formula	symmetry	case	theory	ionization energy [eV]
MgSnN2	R3m	(11-20) surface, 6.7 Å film	r²SCAN	5.2
ordered Ga0.75Al0.25As	P3m1, #156	(11-20) face, d_slab = 6.1 Å	PBE0@PBE	6.1
InAl2N2As	P3m1	(11-20) surface, 5.2 Å film	DFT-LDA	4.9
ordered Ga0.5Al0.5N	Pmn2_1, #31	(100) face, d_slab = 9.5 Å	HSE06@PBE	6.8